First-principles data

According to r²SCAN+rVV10, amorphous Ga-Ge-O (cation ratio Ga:Ge = 79:21) (remark: a learned potential made the glass) has a Cahill-Pohl minimum thermal conductivity at 300 K of 0.99 W/(m K), a Cahill-Pohl minimum thermal conductivity at high temperature of 1.1 W/(m K), a longitudinal speed of sound of 5.23 km/s and a transverse speed of sound of 2.71 km/s.
At the r²SCAN+rVV10 level, amorphous Te-In (11 at.% In, balance Te) (remark: a learned potential made the glass; its conductivities tend to be high) shows a Cahill-Pohl minimum thermal conductivity at 300 K of 0.22 W/(m K), a Cahill-Pohl minimum thermal conductivity at high temperature of 0.22 W/(m K), a longitudinal speed of sound of 2.14 km/s and a transverse speed of sound of 1.15 km/s.
At the r²SCAN+rVV10 level, amorphous Si60La40 oxide (remark: a learned potential made the glass) shows a Cahill-Pohl minimum thermal conductivity at 300 K of 0.85 W/(m K), a Cahill-Pohl minimum thermal conductivity at high temperature of 0.93 W/(m K), a longitudinal speed of sound of 4.77 km/s and a transverse speed of sound of 2.50 km/s.
According to r²SCAN+rVV10, amorphous Al89Si11 oxynitride with 50% N (remark: a learned potential made the glass) has a Cahill-Pohl minimum thermal conductivity at 300 K of 1.5 W/(m K), a Cahill-Pohl minimum thermal conductivity at high temperature of 2.2 W/(m K), a longitudinal speed of sound of 9.08 km/s and a transverse speed of sound of 5.20 km/s.
According to r²SCAN+rVV10, amorphous Si0.822N0.178:H (27 at.% H, density 1.966 g/cm³) (remark: a learned potential made the glass) has a Cahill-Pohl minimum thermal conductivity at 300 K of 1.1 W/(m K), a Cahill-Pohl minimum thermal conductivity at high temperature of 1.2 W/(m K), a longitudinal speed of sound of 6.46 km/s and a transverse speed of sound of 3.88 km/s.
According to r²SCAN+rVV10, amorphous ZTO (Sn:Zn = 58:42) (remark: a learned potential made the glass) has a Cahill-Pohl minimum thermal conductivity at 300 K of 0.98 W/(m K), a Cahill-Pohl minimum thermal conductivity at high temperature of 1.1 W/(m K), a longitudinal speed of sound of 5.36 km/s and a transverse speed of sound of 2.66 km/s.
At the r²SCAN+rVV10 level, amorphous tin tungsten silicon oxide (Sn0.72W0.18Si0.1O2.18) (remark: a learned potential made the glass) shows a Cahill-Pohl minimum thermal conductivity at 300 K of 0.84 W/(m K), a Cahill-Pohl minimum thermal conductivity at high temperature of 0.91 W/(m K), a longitudinal speed of sound of 4.50 km/s and a transverse speed of sound of 2.41 km/s.
At the r²SCAN+rVV10 level, amorphous SiAlON (30.8 at.% Si, 11.4 at.% Al, 15.6 at.% O and 42.2 at.% N) (remark: a learned potential made the glass) shows a Cahill-Pohl minimum thermal conductivity at 300 K of 1.5 W/(m K), a Cahill-Pohl minimum thermal conductivity at high temperature of 2.2 W/(m K), a longitudinal speed of sound of 9.24 km/s and a transverse speed of sound of 5.33 km/s.